[DFT-r2SCAN] ThEu₂H₈ (Immm, no. 71): mean Bader basin volume (Eu) = 18.6 Å³, mean Bader basin volume (Th) = 20.2 Å³, mean Bader basin volume (H) = 8.4 Å³
[DFT-r2SCAN] SnAuLa (F-43m, no. 216): bulk modulus = 75 GPa
[DFT-r2SCAN] PtIrCaSi₂ (P4/nmm, no. 129): volume = 17.0 Å³ per atom
[DFT-r2SCAN] Sn₂InLa (P4/mmm, no. 123): reflectance (450 nm) = 64 %, reflectance (550 nm) = 68 %, reflectance (633 nm) = 72 %, reflectance (650 nm) = 74 %
[DFT-r2SCAN] Y3Mg3IrPd2 (P-62m): states at the Fermi level per eV per atom of its element (Y 4d) = 0.93, states at the Fermi level per eV per atom of its element (Ir 5d) = 0.30, states at the Fermi level per eV per atom of its element (Pd 4d) = 0.10
[r2SCAN+rVV10 shifted to the HSE06 gap] HgAg₂CeCl₈ (P2/m, no. 10): computed onset above band gap = 0.15 eV, onset of direct absorption at 10 per μm = 2.32 eV, direct absorption at 589 nm = 0.94 per μm, efficiency of an ideal solar cell 0.5 μm thick by direct absorption = 20.1 %
[DFT-r2SCAN] ZnCu₄Pd (C2/m, no. 12): elastic constant (C46) = 7.3 GPa
[DFT-r2SCAN] Sn₄PtRh₃Ca₂ (P-4m2, no. 115): states at the Fermi level per eV per atom of its element (Ca 3d) = 0.42, states at the Fermi level per eV per atom of its element (Rh 4d) = 0.70, states at the Fermi level per eV per atom of its element (Pt 5d) = 0.30, states at the Fermi level per eV per atom of its element (Sn 5s) = 0.052, states at the Fermi level per eV per atom of its element (Sn 5p) = 0.52
[DFT-r2SCAN] ZnIr2Se4 (Fd-3m), 193Ir Mössbauer spectrum: isomer shift against Ir metal (Ir) = -0.70 mm/s
[r2SCAN+rVV10] C₂H₅ClN₆PbS (P2₁/c, no. 14): elastic constant (C46) = -2.1 GPa
[r2SCAN+rVV10] C20H26N4O6 (P-1): electron density of states mass = 3.7 m_e, effective density of conduction states at 300 K = 1.8e+20 per cm³, distance to the next conduction band = 0.10 eV, hole mass = 47 m_e, hole density of states mass = 18 m_e, effective density of valence states at 300 K = 1.9e+21 per cm³
[DFT-r2SCAN] RhCa₃ (P6₃/m, no. 176): mean interband ε2 from 800 to 2500 nm = 36
[DFT-r2SCAN] Na3MgPu2S6 (C2/m): site moments (Pu) = 4.38 μB
[DFT-r2SCAN] YMg9Cu3 (C2/m): nearest neighbours (Cu–Cu) = 2.71 Å, nearest neighbours (Mg–Cu) = 2.71 Å, nearest neighbours (Y–Mg) = 3.35 Å
[DFT-r2SCAN] PdTaP₂ (Pnma, no. 62): permittivity at 633 nm (ε1) = 1.2, permittivity at 633 nm (ε2) = 21
[r2SCAN+rVV10] Bi₂Pd₂Sr (C2/m, no. 12): computed band gap with spin-orbit coupling = 0.00 eV [measured: Bi2Pd2Sr (CaBe2Ge2 type, P4/nmm): band gap = 0 eV (a metal, no gap)]
[DFT-r2SCAN] Ga₂Mg₄Ba (Cmmm, no. 65): plasma frequency = 4.84 eV, rms Fermi velocity = 6.88 ×10⁵ m/s, resistivity times mean free path = 15.4 ×10⁻¹⁶ Ω m², lowest plasma frequency = 4.70 eV, highest plasma frequency = 5.03 eV, resistivity times mean free path along best axis = 15.0 ×10⁻¹⁶ Ω m²
[DFT-r2SCAN] LiCe2AgO2Te2 (P-4m2): energy above hull = 4 meV/atom, cohesive energy = 5.07 eV/atom, density = 6.57 g/cm³, formation energy with spin-orbit coupling = -2.242 eV/atom
[DFT-r2SCAN] YAM (P2₁/c, no. 14): mean electron mass = 0.51 electron masses
[DFT-HSE06] PuAg₂K₂S₄ (C2/m, no. 12): computed band gap = 1.16 eV
[DFT-HSE06] PdSr₃As₂ (Pnma, no. 62): computed least direct gap = 0.59 eV, computed band gap with spin-orbit coupling = 0.57 eV
[DFT-r2SCAN] WSc₂CeO₈ (Cmmm, no. 65): field gradient Vzz (Ce) = 27.5 ×10²¹ V/m², field gradient's asymmetry (Ce) = 0.27, field gradient Vzz (Sc) = 2.37 ×10²¹ V/m², field gradient's asymmetry (Sc) = 0.89, quadrupole coupling size (Sc) = 12.6 MHz, highest NQR line (Sc) = 2.47 MHz
[DFT-r2SCAN] GaCu₂Sc₃ (P-3m1, no. 164): elastic constant (C11) = 162 GPa, elastic constant (C12) = 66.1 GPa, elastic constant (C13) = 50.7 GPa, elastic constant (C33) = 176 GPa, elastic constant (C44) = 40.8 GPa, elastic constant (C14) = -18.3 GPa
[r2SCAN+rVV10] C11H10ClNO3 (P21): energy above hull = 239 meV/atom, cohesive energy = 5.02 eV/atom, density = 1.57 g/cm³